Formula  Space group  Theory  Result
ThFeCo₃B  P6/mmm  r²SCAN  density 10.30 g/cm³; energy above competing phases 61 meV/atom; cohesive energy 5.40 eV/atom; states at Fermi level 0.55 per eV per atom
La5YGe2N2  P4mm  r²SCAN  density 6.61 g/cm³; energy above competing phases 191 meV/atom; cohesive energy 5.08 eV/atom; states at Fermi level 0.50 per eV per atom
Cs₂PbI₂Cl₂  I4/mmm  PBE  density 4.10 g/cm³; energy above competing phases -7 meV/atom; cohesive energy 2.87 eV/atom
Cr₂VO₇  P6₃  r²SCAN+U  volume 15.8 Å³ per atom
SrSn₂Sb₂  R3̄m  r²SCAN  net moment 0.00 μB per atom
CrV₃O₈  Cm  r²SCAN+U  largest atomic moment 2.33 μB; magnetisation 0.49 T; size of the spin polarisation at Fermi level 100 %; lead of parallel spins over the best other order 6 meV per magnetic atom
RbMo₂F₇  Fm3̄m  r²SCAN+U  calculated band gap 1.78 eV
SrLaCuGaO₅  Cm  r²SCAN  energy of formation -2.50 eV per atom
YbPdAl2  Cmcm  r²SCAN  net moment 0.00 μB per atom
Mn2CoSn  Pmm2  PBE  energy of formation 0.11 eV per atom
Ba3Fe2O7  Pm  r²SCAN+U  energy of formation -2.32 eV per atom
Hg₃FeF₆  R32  r²SCAN+U  density 7.04 g/cm³; energy above competing phases 156 meV/atom